Calculated properties

compound & space group & case & theory & calculated band gap [eV] & expt. \\
\hline
CaCuO2 & P4/mmm & -1.5% biaxial strain in the (100) plane & PBEsol & 0.0 & unstrained CaCuO2 (P4/mmm): band gap 1.5 eV \\
AlB$_{3}$N$_{4}$ & P$\bar{6}$m2 & at 2 GPa & HSE06 & 3.6 & - \\
PbSiO3 & Pm-3m & - & r2SCAN & 2.3 & - \\
monoclinic Sr$_{2}$ZnWO$_{6}$ & - & -1.5% uniaxial strain along [010] & PBEsol & 3.0 & - \\